When Cu3Ag in Cmmm is calculated with DFT-HSE06, the theoretical band gap Eg is 0.00 eV.
When GaIn5Sb6 in P-4m2 is calculated with DFT (LDA), the theoretical band gap Eg is 0.00 eV.
We ran ωB97X on ordered Sn0.125Ge0.125Si0.75 in Pmm2 (under 4 GPa pressure) and found that its theoretical band gap Eg is 5.08 eV.
When CuNa2PS4 in I-42m is calculated with evGW0@r2SCAN, the theoretical band gap Eg is 2.79 eV.
When PtS4Sn in P3m1 (superlattice with a 1 + 1 repeat) is calculated with HSE06+D3(BJ), the theoretical band gap Eg is 1.67 eV.
We ran rMGGAC on O2RbRh in R-3m and found that its theoretical band gap Eg is 2.09 eV.
We ran DFT-HSE06 on ordered RbIn0.5Ga0.5H2 in Amm2 and found that its theoretical band gap Eg is 1.59 eV.
We ran r2SCAN+D3(BJ) on Ca5Se4Te in I4/m and found that its theoretical band gap Eg is 2.36 eV.
We ran HSE12s on Nb2PdSi2 in Immm (+0.75% axial strain in the [100] direction) and found that its theoretical band gap Eg is 0.00 eV.
We ran PBEsol0 on BaYTe2F in P4/mmm and found that its theoretical band gap Eg is 2.11 eV.
When CuSiV2 in P4/mmm is calculated with DFT-HSE06, the theoretical band gap Eg is 0.00 eV.
We ran HSEsol on Al2Ga2O8Si in C2/m and found that its theoretical band gap Eg is 5.27 eV.